{"compound": "short-circuited NbN(111)/HfO2(001)/NbN(111) capacitor with a polar Pca2_1 film and N-terminated electrodes", "system": "8 cation layers thick, NbN (NaCl structure) strained to the film's in-plane lattice, single-domain state, abrupt interfaces, polarization zero at cubic fluorite", "method": "LDA on r2SCAN+rVV10 geometries", "remark": "not checked against measurements; an electrode reconstructed", "out-of-plane internal field E_int in the film (positive if parallel to the polarization) [MV/cm]": 5.2}
{"compound": "a shorted capacitor of tetragonal (P4mm) KNbO3 (001) between Ni-ended NiAl(001) electrodes", "system": "17 cation planes thick, ending in NbO2, CsCl-type NiAl strained to fit the film, abrupt single-domain model", "method": "LDA on r2SCAN+rVV10 geometries", "remark": "not checked against measurements; sensitive to the k-mesh; carriers spilled into the film in r2SCAN+rVV10, so barriers and fields reflect a pinned band edge, not the interface", "out-of-plane internal field E_int in the film (positive if parallel to the polarization) [MV/cm]": -1.1}